Relaxed structures from a DFT study of these cases:
- a regular Si-Si bond with added F near the interface of SiO2 on Si0.75Ge0.25(001) strained to Si
- a regular Si-Si bond near the interface of SiO2 on Si0.75Ge0.25(001) strained to Si

They can include metastable forms and reference structures, such as a clean host or a free molecule. Learned potentials proposed many of the starting structures, and made any amorphous part.

A periodic cell (FGe20H6O69Si113, charge -1), relaxed in r2SCAN:
209
Lattice="10.8886 0 0 0 10.8886 0 0.5327 0.1803 30.2467" pbc="T T T"
O 2.825 8.188 0.125
O 8.342 2.711 0.227
Si 1.661 7.099 0.566
Si 3.937 9.316 0.607
Si 1.277 1.29 0.699
Si 7.262 1.573 0.747
Si 4.423 4.113 0.656
Si 7.47 7.371 0.731
Si 9.155 9.099 0.726
Si 9.454 3.776 0.824
Si 2.821 5.416 1.822
Si 2.832 0.037 1.939
Si 8.341 5.524 1.944
Si 0.117 8.205 1.938
Si 5.597 8.202 1.904
Si 5.714 2.772 2.052
Si 8.311 10.852 2.062
Si 0.06 2.615 2.169
Si 4.229 6.771 3.222
Si 4.238 1.394 3.288
Si 1.526 4.072 3.293
Si 9.733 6.802 3.339
Si 1.497 9.546 3.316
Si 7.037 4.148 3.382
Si 6.878 9.548 3.366
Si 9.634 1.269 3.492
Si 2.907 8.167 4.619
Si 2.912 2.759 4.666
Ge 0.174 5.413 4.727
Ge 5.566 5.449 4.707
Si 8.338 8.194 4.658
Ge 5.54 10.907 4.746
Si 8.347 2.75 4.755
Ge 0.157 10.819 4.802
Ge 1.563 1.391 6.096
Ge 6.967 1.396 6.137
Si 4.231 4.068 6.111
Si 9.708 4.054 6.139
Ge 1.58 6.825 6.093
Ge 6.998 6.844 6.082
Si 4.202 9.491 6.096
Si 9.655 9.471 6.148
Si 0.184 2.722 7.503
Si 5.591 2.75 7.502
Si 2.919 5.436 7.496
Si 8.355 5.443 7.457
Si 0.167 8.152 7.487
Si 5.612 8.19 7.468
Si 2.891 10.871 7.469
Si 8.342 10.877 7.501
Si 4.229 1.364 8.814
Si 1.566 4.056 8.848
Si 7.002 4.099 8.818
Si 4.286 6.817 8.834
Si 9.707 6.787 8.83
Si 1.547 9.508 8.83
Si 9.699 1.366 8.85
Si 6.984 9.513 8.852
Si 2.934 2.72 10.221
Si 8.375 2.787 10.184
Ge 0.183 5.413 10.215
Ge 5.63 5.425 10.235
Si 8.358 8.135 10.192
Si 2.962 8.199 10.187
Ge 11.05 10.844 10.223
Ge 5.582 10.894 10.194
Ge 6.948 1.467 11.541
Ge 1.585 1.338 11.617
Si 4.275 4.052 11.634
Si 9.708 4.085 11.638
Ge 1.648 6.787 11.566
Si 9.685 9.449 11.591
Si 4.273 9.528 11.633
Ge 7.033 6.788 11.668
Si 8.276 10.895 12.794
Si 11.1 2.737 12.946
Si 0.231 8.092 12.912
Si 3.002 5.436 13.013
Si 5.65 8.195 12.998
Si 2.942 10.863 13.04
Si 5.622 2.771 13.063
Si 8.384 5.398 13.093
Si 9.651 1.322 14.101
Si 1.612 4.052 14.312
Si 1.582 9.41 14.302
Si 7.023 9.602 14.278
Si 4.274 1.374 14.413
Si 4.346 6.836 14.394
Si 9.812 6.784 14.367
Si 7.016 4.053 14.505
Si 8.992 8.779 15.274
Si 10.659 10.481 15.277
Si 8.344 2.455 15.679
Si 2.982 2.797 15.791
Ge 11.101 5.308 15.768
Si 2.872 8.071 15.757
Ge 5.557 10.804 15.785
Ge 5.828 5.669 15.895
O 10.958 0.194 16.782
O 2.071 1.935 16.876
Si 10.036 3.474 16.878
Si 4.16 4.444 17.081
Si 1.772 6.469 17.137
Si 4.082 9.496 17.148
Si 7.201 0.923 17.156
Si 0.539 1.647 17.356
Si 8.414 8.881 17.477
O 2.955 5.433 17.638
H 3.09 10.522 17.581
O 7.96 10.467 17.744
Ge 6.791 7.096 17.755
H 9.591 3.878 18.226
O 6.756 1.863 18.414
O 4.934 3.791 18.361
O 0.987 7.063 18.441
O 9.692 8.616 18.469
O 0.426 1.462 18.948
Si 5.378 8.654 18.988
Si 6.22 3.201 19.151
Si 10.496 7.423 19.22
O 7.437 4.271 19.283
O 9.55 6.099 19.297
Si 7.925 5.832 19.464
O 5.082 10.183 19.66
F 6.881 8.655 19.828
O 4.524 7.609 19.947
Si 10.831 1.224 20.451
O 5.691 2.82 20.622
O 9.212 1.12 20.677
O 10.909 8.016 20.675
O 0.554 10.682 20.933
O 7.724 6.206 21.044
Si 5.337 10.454 21.227
O 0.488 2.506 21.255
O 3.12 3.022 21.294
O 6.866 10.908 21.534
Si 4.467 7.65 21.554
Si 10.774 9.353 21.579
O 4.371 0.768 21.688
Si 4.542 2.364 21.658
Si 8.431 0.209 21.79
O 1.437 4.932 21.836
O 9.199 9.666 21.849
O 2.942 7.246 21.932
Si 1.672 3.312 21.978
O 4.891 9.132 22.074
O 5.464 6.593 22.277
Si 6.989 6.102 22.465
Si 2.223 6.04 22.716
O 7.044 4.555 22.968
O 0.65 9.098 22.977
O 5.049 2.793 23.132
O 8.607 0.953 23.224
O 1.598 2.786 23.503
O 3.4 5.22 23.467
O 7.681 7.012 23.624
O 1.242 6.667 23.835
Si 6.189 3.589 23.937
H 2.158 3.199 24.168
Si 0.599 8.095 24.229
O 9.966 7.83 24.634
Si 8.037 1.198 24.701
O 7.121 2.536 24.733
O 5.415 4.535 25.009
Si 3.923 5.145 24.977
Si 8.53 7.235 24.976
O 7.165 10.778 25.152
O 1.368 8.748 25.476
O 2.838 4.136 25.646
O 3.94 6.614 25.635
O 9.305 1.452 25.686
O 8.69 5.806 25.742
O 7.861 8.327 25.977
O 5.367 8.868 25.992
H 2.862 10.675 26.135
Si 6.833 9.559 26.17
O 0.733 2.689 26.421
Si 4.478 7.703 26.701
Si 2.135 9.518 26.664
Si 10.11 2.238 26.84
Si 2.013 3.55 26.896
O 9.308 3.607 27.197
Si 8.922 5.185 27.215
O 3.191 8.458 27.333
O 3.045 2.597 27.695
O 5.193 4.183 27.688
O 6.913 10.211 27.658
O 1.595 4.818 27.794
O 5.348 6.867 27.801
O 1.062 10.031 27.763
O 10.125 6.025 27.94
O 5.353 1.477 27.962
O 7.543 5.354 28.036
O 10.258 1.197 28.081
Si 4.528 2.826 28.291
Si 5.969 5.466 28.337
Si 6.137 0.264 28.712
Si 0.549 5.551 28.774
Si 10.978 10.808 28.783
O 9.903 9.752 29.394
O 1.351 6.761 29.489
H 7.735 7.31 29.541
O 5.083 10.223 29.518
O 7.204 0.965 29.693
O 10.932 4.459 29.842
O 4.446 3.095 29.887
O 5.759 5.378 29.949
H 2.349 2.428 29.983
O 0.909 0.403 30.086

A periodic cell (FGe20H6O69Si113, charge +1), relaxed in HSE06:
209
Lattice="10.8886 0 0 0 10.8886 0 0.5327 0.1803 30.2467" pbc="T T T"
O 2.807 8.161 0.177
O 8.323 2.678 0.272
Si 1.651 7.067 0.607
Si 3.921 9.287 0.639
Si 1.26 1.246 0.732
Si 4.387 4.089 0.664
Si 9.125 9.068 0.728
Si 7.24 1.544 0.781
Si 9.442 3.747 0.841
Si 7.44 7.34 0.752
Si 2.797 5.386 1.855
Si 5.568 8.162 1.928
Si 8.303 5.484 1.951
Si 0.069 8.16 1.952
Si 2.799 10.879 1.973
Si 5.66 2.725 2.058
Si 8.275 10.804 2.081
Si 0.045 2.587 2.186
Si 4.189 6.739 3.24
Si 4.192 1.352 3.312
Si 1.491 4.039 3.318
Si 1.444 9.499 3.325
Si 6.986 4.105 3.375
Si 9.677 6.758 3.354
Si 6.835 9.503 3.386
Si 9.601 1.23 3.491
Si 2.843 8.117 4.623
Si 2.853 2.705 4.686
Si 8.288 2.697 4.741
Ge 0.109 5.361 4.74
Ge 5.506 5.39 4.702
Si 8.264 8.124 4.677
Ge 0.094 10.76 4.809
Ge 5.479 10.85 4.763
Ge 1.492 1.332 6.107
Ge 6.908 1.349 6.135
Si 4.17 4.022 6.113
Si 9.632 3.991 6.14
Ge 1.509 6.78 6.096
Ge 6.906 6.768 6.104
Si 4.122 9.434 6.103
Si 9.576 9.409 6.141
Si 10.977 2.646 7.506
Si 5.517 2.694 7.496
Si 8.255 5.344 7.468
Si 2.84 5.378 7.486
Si 5.496 8.111 7.477
Si 10.959 8.088 7.479
Si 2.803 10.798 7.48
Si 8.259 10.804 7.489
Si 4.149 1.309 8.79
Si 1.482 3.994 8.814
Si 9.595 6.716 8.8
Si 1.427 9.444 8.83
Si 6.882 9.44 8.817
Si 9.607 1.274 8.854
Si 6.915 3.994 8.859
Si 4.153 6.757 8.866
Si 8.256 2.612 10.224
Si 2.839 2.655 10.179
Ge 10.943 5.317 10.155
Ge 5.532 5.362 10.23
Si 2.764 8.115 10.213
Si 8.25 8.073 10.153
Ge 5.479 10.81 10.155
Ge 10.953 10.775 10.257
Ge 6.857 1.24 11.619
Ge 1.505 1.302 11.617
Si 9.633 3.945 11.574
Si 4.167 3.968 11.593
Ge 1.386 6.71 11.59
Ge 6.934 6.754 11.639
Si 9.551 9.367 11.591
Si 4.096 9.505 11.562
Si 2.796 5.328 12.904
Si 8.314 5.277 12.949
Si 5.463 8.187 12.874
Si 5.489 2.62 12.999
Si 11.012 2.657 12.974
Si 10.821 7.989 12.999
Si 8.163 10.646 12.963
Si 2.843 10.839 13.057
Si 9.527 1.238 14.135
Si 4.128 6.785 14.134
Si 1.419 9.327 14.211
Si 6.927 3.945 14.274
Si 1.515 4.015 14.345
Si 6.777 9.355 14.42
Si 4.199 1.337 14.492
Si 9.512 6.607 14.465
Si 10.856 10.69 15.347
Ge 5.796 5.696 15.411
Si 8.346 2.592 15.609
Si 7.524 7.383 15.572
Si 2.813 8.08 15.598
Si 3.058 2.955 15.824
Ge 11.068 5.356 15.806
Ge 5.603 10.871 15.906
F 9.693 9.568 16.221
O 0.638 0.47 16.629
Si 10.05 3.529 16.911
Si 4.298 4.682 16.959
Si 3.955 9.53 17.011
Si 1.815 6.576 17.071
Si 7.295 1.233 17.182
O 2.265 2.376 17.17
Si 0.742 1.88 17.446
O 3.067 5.614 17.517
H 2.968 10.417 17.681
O 8.411 0.171 17.831
Si 8.905 9.531 17.829
Ge 7.365 7.786 17.925
H 9.539 3.896 18.247
O 5.12 4.169 18.253
O 6.869 2.229 18.395
O 1.215 7.271 18.421
Si 5.319 8.708 18.679
O 10.207 9.101 18.662
O 0.463 1.406 18.943
Si 6.383 3.615 19.084
O 7.574 4.737 19.143
O 9.799 6.485 19.347
Si 10.853 7.729 19.322
O 5.706 10.107 19.444
Si 8.195 6.198 19.549
O 4.806 7.649 19.813
Si 11.008 1.365 20.506
O 5.865 3.283 20.559
O 9.407 1.252 20.789
O 0.431 8.22 20.78
Si 5.625 10.556 21.001
O 4.697 0.963 21.139
O 0.679 2.743 21.086
O 7.95 6.407 21.132
O 0.798 10.901 21.106
O 3.296 3.143 21.219
Si 4.644 7.777 21.431
Si 4.757 2.54 21.476
O 7.118 10.909 21.466
Si 11.051 9.535 21.705
Si 8.649 0.271 21.845
O 1.639 5.093 21.755
O 3.138 7.357 21.804
O 4.984 9.316 21.824
O 9.44 9.742 21.804
Si 1.856 3.478 21.895
O 5.648 6.789 22.201
Si 7.122 6.223 22.519
Si 2.418 6.187 22.655
O 5.256 2.733 22.993
O 7.083 4.67 22.97
O 0.793 9.285 23.152
O 8.728 0.916 23.306
O 1.714 2.896 23.382
O 3.564 5.348 23.425
O 7.758 7.099 23.709
O 1.446 6.825 23.756
Si 6.272 3.606 23.893
H 2.155 3.308 24.131
Si 0.723 8.155 24.303
O 10.098 7.766 24.61
O 7.24 2.585 24.676
Si 8.094 1.214 24.754
O 5.409 4.436 24.979
Si 3.971 5.16 24.969
Si 8.644 7.287 25.049
O 7.173 10.831 25.19
O 2.798 4.21 25.572
O 1.419 8.712 25.621
O 4.042 6.594 25.677
O 9.333 1.441 25.757
O 8.723 5.858 25.814
O 8.036 8.446 26.002
O 5.494 8.806 25.984
Si 6.905 9.586 26.203
H 2.898 10.682 26.206
O 0.764 2.694 26.38
Si 4.582 7.687 26.738
Si 2.216 9.513 26.771
Si 10.169 2.238 26.877
Si 2.031 3.574 26.85
O 9.371 3.613 27.217
Si 8.963 5.183 27.266
O 3.319 8.47 27.374
O 3.092 2.626 27.602
O 5.254 4.169 27.699
O 6.906 10.215 27.692
O 1.599 4.794 27.798
O 5.434 6.849 27.839
O 1.159 10.008 27.888
O 5.339 1.463 28.007
O 10.157 6.026 27.987
O 10.358 1.191 28.104
O 7.592 5.313 28.097
Si 4.536 2.832 28.284
Si 6.018 5.438 28.382
Si 6.121 0.252 28.753
Si 0.571 5.516 28.806
Si 10.999 10.778 28.84
O 9.891 9.726 29.397
O 1.385 6.708 29.522
H 7.691 7.284 29.567
O 5.079 10.205 29.564
O 7.192 0.947 29.724
O 4.368 3.124 29.867
O 10.931 4.428 29.866
H 2.34 2.31 29.951
O 5.767 5.34 29.985
O 0.838 0.349 30.202

A periodic cell (FGe20H6O69Si113, charge +1), relaxed in HSE06:
209
Lattice="10.8886 0 0 0 10.8886 0 0.5327 0.1803 30.2467" pbc="T T T"
O 2.833 8.195 0.18
O 8.335 2.716 0.278
Si 4.421 4.127 0.637
Si 1.676 7.099 0.609
Si 3.953 9.317 0.645
Si 1.294 1.276 0.715
Si 7.261 1.566 0.771
Si 7.473 7.381 0.785
Si 9.164 9.107 0.763
Si 9.45 3.782 0.86
Si 2.836 5.423 1.857
Si 2.834 0.036 1.978
Si 8.333 5.528 1.989
Si 0.112 8.202 1.977
Si 5.598 8.206 1.956
Si 5.692 2.772 2.055
Si 8.305 10.854 2.103
Si 0.063 2.607 2.185
Si 4.222 1.41 3.323
Si 1.518 4.074 3.318
Si 4.218 6.783 3.268
Si 1.485 9.554 3.349
Si 7.007 4.152 3.402
Si 9.713 6.813 3.385
Si 6.867 9.556 3.413
Si 9.625 1.283 3.524
Si 2.89 2.768 4.71
Ge 5.545 5.451 4.746
Si 2.886 8.179 4.656
Si 8.311 8.196 4.712
Ge 5.518 0.031 4.785
Si 8.324 2.763 4.779
Ge 0.156 5.415 4.759
Ge 0.139 10.825 4.839
Ge 1.531 1.405 6.147
Ge 1.548 6.842 6.127
Ge 6.956 6.847 6.143
Si 4.166 9.51 6.138
Ge 6.94 1.419 6.172
Si 4.2 4.087 6.156
Si 9.673 4.068 6.177
Si 9.624 9.485 6.188
Si 5.558 2.769 7.544
Si 8.314 5.437 7.518
Si 2.882 5.459 7.536
Si 5.555 8.204 7.522
Si 11.014 8.161 7.526
Si 2.856 10.883 7.525
Si 8.311 10.899 7.534
Si 0.138 2.738 7.552
Si 4.193 1.395 8.86
Si 9.644 1.389 8.907
Si 1.525 4.084 8.883
Si 6.957 4.094 8.895
Si 4.213 6.844 8.903
Si 9.659 6.802 8.873
Si 1.489 9.523 8.876
Si 6.94 9.543 8.873
Si 8.302 8.169 10.21
Ge 5.555 10.925 10.234
Si 2.895 2.761 10.256
Si 8.308 2.762 10.288
Ge 5.578 5.45 10.282
Ge 11.012 5.418 10.261
Si 2.858 8.214 10.267
Ge 11.002 10.873 10.275
Si 9.604 9.488 11.625
Si 4.207 9.582 11.639
Ge 1.536 1.392 11.652
Ge 6.891 1.431 11.694
Si 4.222 4.085 11.691
Si 9.655 4.091 11.697
Ge 1.52 6.802 11.669
Ge 6.98 6.841 11.691
Si 11.044 2.745 13.027
Si 10.941 8.133 12.993
Si 5.549 8.238 12.989
Si 8.213 10.814 12.966
Si 2.91 5.44 13.069
Si 8.336 5.455 13.103
Si 2.935 10.957 13.06
Si 5.545 2.804 13.156
Si 9.54 1.348 14.208
Si 1.548 9.435 14.198
Si 1.548 4.07 14.41
Si 4.26 6.895 14.375
Si 6.855 9.543 14.418
Si 6.972 4.151 14.51
Si 9.659 6.828 14.498
Si 4.186 1.462 14.562
Si 11.133 10.959 15.27
Si 8.361 2.667 15.728
Si 2.808 8.178 15.708
Ge 11.075 5.421 15.806
Si 8.191 8.177 15.788
Ge 5.736 5.732 15.858
Ge 5.55 10.919 15.889
Si 3.006 3.003 15.963
O 1.109 1.054 16.191
F 10.595 10.049 16.728
Si 10.059 3.646 16.995
Si 7.234 1.179 17.14
Si 4.146 4.647 17.12
Si 1.749 6.623 17.119
Si 3.956 9.616 17.112
Si 9.083 9.55 17.36
Si 0.808 2.061 17.454
O 2.316 2.664 17.479
Ge 6.905 7.127 17.539
O 2.967 5.67 17.664
O 8.32 10.926 17.675
H 3.022 10.546 17.803
H 9.6 4.003 18.344
O 6.698 2.027 18.414
O 4.954 4.033 18.389
O 0.96 7.317 18.367
Si 5.316 8.548 18.644
O 11.208 1.193 18.725
O 9.649 8.829 18.674
Si 6.24 3.407 19.127
O 7.498 4.435 19.167
O 9.592 6.277 19.278
Si 10.545 7.589 19.275
Si 7.989 5.963 19.434
O 5.92 9.838 19.469
O 4.734 7.519 19.778
Si 10.93 1.202 20.327
O 5.791 3.086 20.619
O 9.344 1.141 20.7
O 11.042 8.08 20.721
O 0.676 2.571 20.865
O 0.707 10.727 20.913
O 4.645 0.761 21.044
O 7.71 6.301 20.997
Si 5.639 10.386 20.979
O 3.23 2.927 21.289
Si 4.546 7.649 21.393
Si 4.689 2.312 21.505
O 1.576 4.945 21.635
Si 10.948 9.423 21.634
O 7.055 10.859 21.558
O 3.022 7.244 21.724
Si 8.604 0.242 21.847
Si 1.749 3.325 21.805
O 4.931 9.175 21.792
O 9.375 9.71 21.887
O 5.504 6.658 22.215
Si 6.994 6.092 22.447
Si 2.307 6.056 22.561
O 6.963 4.533 22.885
O 5.208 2.496 23.021
O 0.812 9.176 23.026
O 8.724 0.979 23.265
O 1.438 2.809 23.297
O 3.447 5.239 23.36
O 1.31 6.69 23.65
O 7.692 6.947 23.624
Si 6.189 3.48 23.856
H 1.866 3.216 24.055
Si 0.656 8.063 24.19
O 10 7.77 24.456
Si 8.097 1.207 24.733
O 7.201 2.552 24.695
O 5.311 4.34 24.904
Si 3.901 5.115 24.896
Si 8.585 7.223 24.948
O 7.207 10.795 25.151
O 1.343 8.591 25.53
O 2.723 4.218 25.557
O 4.053 6.573 25.556
O 9.335 1.448 25.737
O 8.759 5.827 25.758
O 7.959 8.367 25.913
O 5.447 8.827 25.955
H 2.804 10.588 26.058
Si 6.888 9.559 26.16
O 0.764 2.689 26.408
Si 4.546 7.662 26.651
Si 2.135 9.431 26.662
Si 10.158 2.237 26.874
Si 2.034 3.571 26.866
O 9.362 3.613 27.219
Si 8.985 5.194 27.232
O 3.251 8.405 27.277
O 3.13 2.633 27.582
O 5.311 4.155 27.664
O 6.921 10.197 27.654
O 1.63 4.778 27.846
O 5.398 6.833 27.761
O 1.093 9.96 27.782
O 10.193 6.028 27.944
O 5.372 1.456 28
O 10.34 1.181 28.095
O 7.612 5.38 28.056
Si 4.577 2.834 28.264
Si 6.032 5.455 28.332
Si 6.163 0.244 28.735
Si 0.587 5.539 28.809
Si 11.027 10.774 28.8
O 9.932 9.754 29.434
O 1.395 6.738 29.53
H 7.727 7.318 29.599
O 5.125 10.204 29.562
O 7.233 0.945 29.713
O 4.417 3.146 29.847
O 10.921 4.481 29.884
O 5.78 5.378 29.939
H 2.379 2.41 30
O 0.97 0.366 30.095

A periodic cell (FGe20H6O69Si113, net moment 1 μB), relaxed in HSE06:
209
Lattice="10.8886 0 0 0 10.8886 0 0.5327 0.1803 30.2467" pbc="T T T"
O 2.825 8.201 0.162
O 8.329 2.727 0.271
Si 1.664 7.111 0.597
Si 3.94 9.326 0.636
Si 1.279 1.292 0.715
Si 4.42 4.129 0.658
Si 7.256 1.581 0.774
Si 7.468 7.386 0.774
Si 9.157 9.112 0.755
Si 9.441 3.792 0.86
Si 2.825 5.432 1.845
Si 5.592 8.214 1.939
Si 2.823 0.042 1.966
Si 8.327 5.537 1.984
Si 0.109 8.211 1.966
Si 5.695 2.779 2.064
Si 8.305 10.862 2.089
Si 0.059 2.622 2.183
Si 4.221 1.409 3.31
Si 1.519 4.084 3.308
Si 4.217 6.787 3.25
Si 1.482 9.556 3.339
Si 7.012 4.159 3.402
Si 9.718 6.818 3.37
Si 6.868 9.563 3.393
Si 9.624 1.286 3.511
Si 2.888 8.181 4.639
Si 2.895 2.773 4.688
Ge 0.161 5.422 4.745
Ge 5.546 5.46 4.732
Si 8.32 8.207 4.686
Ge 5.522 0.033 4.768
Si 8.329 2.765 4.768
Ge 0.138 10.829 4.825
Ge 1.539 1.407 6.116
Si 4.207 4.084 6.136
Ge 1.558 6.841 6.113
Ge 6.97 6.859 6.109
Si 4.174 9.508 6.115
Ge 6.946 1.416 6.155
Si 9.684 4.068 6.155
Si 9.63 9.487 6.175
Si 0.152 2.735 7.521
Si 5.567 2.768 7.522
Si 2.892 5.452 7.516
Si 8.329 5.452 7.477
Si 0.14 8.164 7.507
Si 5.574 8.208 7.489
Si 2.862 10.884 7.49
Si 8.313 10.897 7.521
Si 4.197 1.385 8.827
Si 6.975 4.111 8.843
Si 9.673 6.801 8.845
Si 1.512 9.524 8.849
Si 9.667 1.385 8.874
Si 1.534 4.072 8.859
Si 4.245 6.838 8.86
Si 6.941 9.54 8.862
Si 2.899 2.739 10.228
Si 8.342 2.797 10.217
Ge 5.6 5.447 10.25
Ge 11.033 5.419 10.228
Si 2.912 8.215 10.214
Si 8.313 8.16 10.185
Ge 5.54 10.919 10.217
Ge 11.014 10.86 10.245
Ge 1.553 1.361 11.63
Ge 6.911 1.478 11.58
Si 4.238 4.072 11.638
Ge 1.581 6.804 11.592
Si 9.62 9.471 11.595
Si 4.22 9.554 11.649
Si 9.677 4.096 11.665
Ge 7 6.826 11.673
Si 8.227 10.891 12.84
Si 11.016 8.107 12.921
Si 11.061 2.734 12.975
Si 2.955 5.447 13.011
Si 5.607 8.233 12.997
Si 5.581 2.805 13.082
Si 8.364 5.45 13.089
Si 2.892 10.884 13.066
Si 9.601 1.32 14.138
Si 1.576 4.067 14.317
Si 1.459 9.44 14.275
Si 6.96 9.606 14.335
Si 4.248 1.393 14.43
Si 9.739 6.823 14.433
Si 4.288 6.881 14.361
Si 6.995 4.128 14.479
Si 10.572 10.477 15.354
Si 8.837 8.752 15.458
Si 8.321 2.557 15.65
Si 2.75 8.08 15.679
Si 2.97 2.832 15.78
Ge 11.076 5.332 15.776
Ge 5.554 10.863 15.844
Ge 5.795 5.739 15.851
O 11.035 0.235 16.782
O 2.093 2.011 16.919
Si 10.033 3.497 16.89
Si 4.181 4.467 17.029
Si 3.896 9.566 17.015
Si 7.241 1.068 17.146
Si 1.782 6.458 17.124
Si 0.563 1.689 17.372
O 2.995 5.458 17.578
H 2.959 10.537 17.636
Ge 6.835 7.187 17.687
O 8.221 10.748 17.672
Si 8.546 9.15 17.875
H 9.591 3.908 18.236
O 10.088 8.679 18.182
O 4.971 3.853 18.31
O 6.79 1.96 18.43
O 1.127 6.982 18.516
Si 5.126 8.56 18.685
O 0.446 1.484 18.956
Si 6.261 3.321 19.12
O 7.467 4.409 19.198
O 9.555 6.27 19.221
Si 10.632 7.498 19.163
F 8.037 8.987 19.421
Si 7.966 5.946 19.463
O 5.57 9.922 19.489
O 4.519 7.548 19.821
Si 10.893 1.235 20.468
O 5.743 3.008 20.601
O 10.961 8.091 20.627
O 9.281 1.1 20.705
O 7.768 6.253 21.048
Si 5.513 10.378 21.042
O 0.648 10.709 20.951
O 4.536 0.75 21.237
O 0.538 2.517 21.262
O 3.168 2.952 21.297
Si 4.468 7.631 21.442
Si 4.626 2.33 21.545
O 6.981 10.811 21.525
Si 10.881 9.379 21.602
Si 8.528 0.193 21.83
O 1.506 4.906 21.82
O 2.962 7.224 21.848
O 4.888 9.135 21.881
O 9.324 9.679 21.933
Si 1.737 3.291 21.989
O 5.485 6.613 22.161
Si 6.982 6.089 22.451
Si 2.274 6.031 22.687
O 6.97 4.537 22.917
O 0.771 9.076 22.976
O 5.146 2.585 23.054
O 8.637 0.956 23.244
O 3.464 5.233 23.434
O 1.655 2.769 23.507
O 7.626 6.97 23.648
O 1.308 6.657 23.811
Si 6.18 3.506 23.886
H 2.127 3.228 24.206
Si 0.618 8.059 24.214
O 9.961 7.769 24.484
Si 8.071 1.203 24.724
O 7.169 2.543 24.713
O 5.356 4.383 24.967
Si 3.932 5.125 24.962
Si 8.54 7.227 24.957
O 7.191 10.796 25.177
O 1.288 8.681 25.526
O 2.775 4.208 25.631
O 4.05 6.59 25.605
O 9.334 1.462 25.701
O 8.717 5.823 25.757
O 7.926 8.361 25.944
O 5.42 8.856 26.001
H 2.815 10.619 26.073
Si 6.872 9.566 26.186
O 0.749 2.706 26.441
Si 4.522 7.689 26.692
Si 2.115 9.472 26.662
Si 10.132 2.244 26.86
Si 2.024 3.572 26.909
O 9.325 3.613 27.209
Si 8.951 5.193 27.227
O 3.207 8.424 27.284
O 3.097 2.622 27.646
O 5.257 4.182 27.691
O 6.924 10.209 27.677
O 5.37 6.863 27.81
O 1.088 10.007 27.792
O 1.619 4.799 27.86
O 10.164 6.025 27.937
O 5.37 1.477 27.996
O 10.29 1.186 28.083
O 7.58 5.381 28.054
Si 4.559 2.841 28.29
Si 6.004 5.471 28.353
Si 6.152 0.262 28.739
Si 0.562 5.555 28.808
Si 10.998 10.797 28.799
O 9.919 9.756 29.423
O 1.363 6.763 29.523
H 7.734 7.32 29.587
O 5.103 10.225 29.553
O 7.216 0.964 29.72
O 4.427 3.135 29.876
O 10.908 4.493 29.882
H 2.372 2.417 29.998
O 5.777 5.382 29.96
O 0.922 0.404 30.099
